r2SCAN predicts that monoclinic Ba<sub>3</sub>P<sub>14</sub> [P2<sub>1</sub>/c] has a Froehlich coupling parameter of the electron polaron of 1.93, a polaron binding energy for electrons of 28 meV, a m*<sub>pol</sub> (electron) of 1.1 m_e, a hole polaron coupling constant (Froehlich alpha) of 2.54, an E<sub>bind</sub> of the hole polaron of 37 meV and a m<sub>pol</sub> (holes) of 2.3 m_e.

r2SCAN predicts that rhombohedral lithium hexafluoroaurate (LiAuF<sub>6</sub>) [R-3] (at 300 K) has a lattice thermal conductivity κ<sub>L</sub> of an individual 100 nm crystallite along the a axis of 1.5 W m⁻¹ K⁻¹, a b-axis κ<sub>ph</sub> within one 100 nm crystallite of 1.5 W m⁻¹ K⁻¹ and a c-axis κ<sub>ph</sub> within one 100 nm crystallite of 1.6 W m⁻¹ K⁻¹.

r2SCAN and r2SCAN+rVV10 predicts that MgHg2Se3 [Imm2] has a highest LO frequency of the IR-active modes of 300 cm^-1.

r2SCAN+U predicts that monoclinic Ca<sub>2</sub>CoZrO<sub>6</sub> [P2<sub>1</sub>/c] (remark: without LO-TO splitting) has a top zone-centre optical mode of 765 cm^-1.

r2SCAN gives ScO [Pmmn] a plasma energy ħω_p of 2.3 eV, an rms Fermi velocity of 0.37 ×10⁶ m/s, a ħω_ln of 33 meV, an Allen–Dynes root-mean-square phonon frequency ω<sub>2</sub> of 40 meV, an Eliashberg function moment 2∫ω α²F(ω) dω of 330 meV² and an energy below which phonons contribute 50% of the EPC constant λ of 34 meV.

r2SCAN predicts that melilite-type Nd<sub>2</sub>Be<sub>2</sub>SiO<sub>7</sub> (at 300 K) has a lattice thermal conductivity κ<sub>L</sub> of 8.7 W m⁻¹ K⁻¹, an isotopically pure lattice thermal conductivity of 8.9 W m⁻¹ K⁻¹, a κ<sub>L</sub> at 100 nm grain size of 4.8 W m⁻¹ K⁻¹, a lattice component of thermal diffusivity of 3.6 mm²/s, a C<sub>V</sub> of 2.44 MJ/(m³ K) and an anharmonic phonon line width in % of frequency (heat-capacity-weighted average) of 1.6.

r2SCAN+U predicts that spinel MnIn<sub>2</sub>O<sub>4</sub> has an ω<sub>max</sub> of 589 cm^-1, a phonon band center of 317 cm^-1, a Debye temperature θ<sub>D</sub> from the average phonon frequency of 608 K, a maximum phonon gap of 17 cm^-1, a zero-point energy of 58.9 meV atom⁻¹ and a mass-specific isochoric heat capacity at 298 K of 0.404 J g⁻¹ K⁻¹.

r2SCAN+U predicts that cubic caesium manganese fluoride [Pm-3m] (at 300 K) has a frequency below which phonons contribute 50% of κ<sub>L</sub> in 100 nm grains of 74 cm^-1 and a frequency below which phonons contribute 90% of κ<sub>L</sub> in 100 nm grains of 221 cm^-1.